DFT results

- WMo3N4 [Cmm2, #35]: PBEsol bulk modulus B 384 GPa
- RbTlO [R3m, #160]: r2SCAN+D3(BJ)-ATM E_form -1.04 eV atom⁻¹